DFT results

compound & space group & system & functional & remark & maximum magnetic moment per atomic site [Bohr magnetons] & minimum local magnetic moment (negative if antiparallel to the largest) [Bohr magnetons] & signed sum of atomic magnetic moments in the 20-atom cell [Bohr magnetons] \\
\hline
Os₂Al₃ & I4/mmm & free-standing [100] nanowire (d = 1.06 nm), 20-atom Al₁₂Os₈ repeat unit & DFT (r2SCAN) & magnetic here, unlike the bulk, perhaps spuriously; functionals differ widely on its moments & 0.83 & -0.02 & 1.67 \\